First-principles data

At the r2SCAN+D3(BJ) level, monoclinic HfSe₃ (#11) (shear strain of +2.25% between the [100] and [010] directions) shows a mean nearest-neighbor separation of 2.531 Å, a shortest Hf–neighbor distance in the first coordination shell of 2.706 Å and a longest Hf bond length in the first coordination shell of 2.872 Å.
According to HSE06, RbAu3S2 (P-3m1) (on the lattice of RbAu3Se2) has a mean nearest-neighbor separation of 2.582 Å.
According to r2SCAN, rhombohedral Ga₆Si₅ (#167) (cell parameters taken from Al₆Si₅) has a mean nearest-neighbor separation of 2.459 Å and an average distance from the Ga site to its 5 nearest neighbors of 2.573 Å.
According to r2SCAN+rVV10, PbFe2I6 (C2/m) (on the lattice of PbMn2I6) has a mean nearest-neighbor separation of 2.872 Å and an average distance from the Fe site to its 6 nearest neighbors of 2.869 Å.